First-principles data

Crystal	Space group	Case	Functional	Remark	Bond length N-O (at the defect) [Å]
hafnium oxide	Pca21, #29	La–N defect pair (La_Hf–N_O), q = 0, 4-coordinate O site, point group C1	PBEsol at r²SCAN's lattice	the structure may be metastable in r2SCAN	1.515